Computed values

When Ti3Zn2Al2 (space group Cmmm, #65) is calculated with DFT-r2SCAN, the mean Bader effective charge QB of Ti is 0.92 e, the mean Bader effective charge QB of Zn is -0.88 e and the mean Bader effective charge QB of Al is -0.50 e.
When Ti4MoN4 (space group I4/m, #87) is calculated with DFT-r2SCAN, the mean Bader effective charge QB of Ti is 1.69 e, the mean Bader effective charge QB of Mo is 0.45 e and the mean Bader effective charge QB of N is -1.80 e.
When Hf2Rh5Sb (space group Pbam) is calculated with DFT-r2SCAN, the mean Bader effective charge QB of Hf is 1.78 e, the mean Bader effective charge QB of Rh is -0.78 e and the mean Bader effective charge QB of Sb is 0.32 e.
We ran DFT-r2SCAN on YMg2Co (space group P-1, #2) and found that its mean Bader effective charge QB of Y is 1.34 e, its mean Bader effective charge QB of Mg is 0.72 e and its mean Bader effective charge QB of Co is -2.67 e.
When La6Mg23As (space group Fm-3m) is calculated with DFT-r2SCAN, the mean Bader effective charge QB of La is 1.13 e, the mean Bader effective charge QB of Mg is -0.22 e and the mean Bader effective charge QB of As is -1.82 e.
We ran r²SCAN+rVV10 on Ba4GeAs4 (space group P-43n, #218) and found that its mean Bader effective charge QB of Ba is 1.33 e, its mean Bader effective charge QB of Ge is 0.28 e and its mean Bader effective charge QB of As is -1.40 e.
We ran DFT-r2SCAN on Ti6IrHg (space group Pm-3, #200) and found that its mean Bader effective charge QB of Ti is 0.86 e, its mean Bader effective charge QB of Ir is -3.01 e and its mean Bader effective charge QB of Hg is -2.14 e.
When Sr8AuSb5 (space group I-4, #82) is calculated with r²SCAN+rVV10, the mean Bader effective charge QB of Sr is 1.38 e, the mean Bader effective charge QB of Au is -1.11 e and the mean Bader effective charge QB of Sb is -1.98 e.
When NaTl2AcBr6 (space group P21/c) is calculated with r²SCAN+rVV10, the mean Bader effective charge QB of Na is 0.88 e, the mean Bader effective charge QB of Tl is 0.70 e, the mean Bader effective charge QB of Ac is 2.16 e and the mean Bader effective charge QB of Br is -0.74 e.
We ran DFT-r2SCAN on Ca10(PO4)6Se (space group P-3, #147) and found that its mean Bader effective charge QB of Ca is 1.64 e, its mean Bader effective charge QB of P is 3.87 e, its mean Bader effective charge QB of O is -1.59 e and its mean Bader effective charge QB of Se is -1.46 e.
We ran DFT-r2SCAN on SrAg3Ge (space group I4mm, #107) and found that its mean Bader effective charge QB of Sr is 1.45 e, its mean Bader effective charge QB of Ag is -0.37 e and its mean Bader effective charge QB of Ge is -0.34 e.
When K3UNb2O9 (space group P-3m1, #164) is calculated with r²SCAN+U, the mean Bader effective charge QB of K is 0.84 e, the mean Bader effective charge QB of U is 2.84 e, the mean Bader effective charge QB of Nb is 2.89 e and the mean Bader effective charge QB of O is -1.24 e.
We ran DFT-r2SCAN on CuSn (space group Pnma, #62) and found that its mean Bader effective charge QB of Cu is -0.23 e and its mean Bader effective charge QB of Sn is 0.23 e.
We ran DFT-r2SCAN on TlH2AsO4 (space group Fdd2) and found that its mean Bader effective charge QB of Tl is 0.86 e, its mean Bader effective charge QB of H is 0.66 e, its mean Bader effective charge QB of As is 2.80 e and its mean Bader effective charge QB of O is -1.24 e.
When Zr5Bi (space group P-62m, #189) is calculated with DFT-r2SCAN, the mean Bader effective charge QB of Zr is 0.27 e and the mean Bader effective charge QB of Bi is -1.36 e.
When MnRh3 (space group Pmmn, #59) is calculated with DFT-r2SCAN, the mean Bader effective charge QB of Mn is 0.88 e and the mean Bader effective charge QB of Rh is -0.29 e.
When Rb2AcUTe4 (space group P2/m, #10) is calculated with r²SCAN+rVV10, the mean Bader effective charge QB of Rb is 0.78 e, the mean Bader effective charge QB of Ac is 1.91 e, the mean Bader effective charge QB of U is 1.74 e and the mean Bader effective charge QB of Te is -1.30 e.
When IrSbTe (space group Pca21, #29) is calculated with DFT-r2SCAN, the mean Bader effective charge QB of Ir is -0.62 e, the mean Bader effective charge QB of Sb is 0.57 e and the mean Bader effective charge QB of Te is 0.05 e.
When CsNaNpCl6 (space group P-31c, #163) is calculated with r²SCAN+U, the mean Bader effective charge QB of Cs is 0.91 e, the mean Bader effective charge QB of Na is 0.89 e, the mean Bader effective charge QB of Np is 2.37 e and the mean Bader effective charge QB of Cl is -0.70 e.
When C12H16O2 (space group P21/c, #14) is calculated with r²SCAN+rVV10, the mean Bader effective charge QB of C is 0.17 e, the mean Bader effective charge QB of H is 0.03 e and the mean Bader effective charge QB of O is -1.22 e.
We ran DFT-r2SCAN on Y2Ge3 (space group P4/mbm, #127) and found that its mean Bader effective charge QB of Y is 1.61 e and its mean Bader effective charge QB of Ge is -1.08 e.
When 2H-niobium(IV) telluride is calculated with r²SCAN+rVV10, the mean Bader effective charge QB of Nb is 1.21 e and the mean Bader effective charge QB of Te is -0.60 e.
We ran DFT-r2SCAN on La2Cu3Ga5 (space group P-4m2) and found that its mean Bader effective charge QB of La is 1.50 e, its mean Bader effective charge QB of Cu is -0.41 e and its mean Bader effective charge QB of Ga is -0.35 e.
When Sr2InVO6 (space group Fm-3m, #225) is calculated with DFT-r2SCAN, the mean Bader effective charge QB of Sr is 1.65 e, the mean Bader effective charge QB of In is 1.99 e, the mean Bader effective charge QB of V is 2.41 e and the mean Bader effective charge QB of O is -1.28 e.